Calculated properties

Task: estimate the HSE06 hybrid DFT result for an interstitial O2 molecule in amorphous In-Ga-Zn oxide (In:Ga:Zn = 1:1:4) (at a site beside a void where it rests at charge 0 as a triplet O2 molecule, with O bonded to Zn at 2.41 Å, and O bonded to Zn at 2.22 Å) (remark: a learned potential made the glass; not checked against measurements, and a related check on crystals missed; one site in one model).
Answer: transition level below conduction band (0/-2) 0.44 eV, transition level below conduction band (0/-1) 0.95 eV and transition level below conduction band (-1/-2) -0.07 eV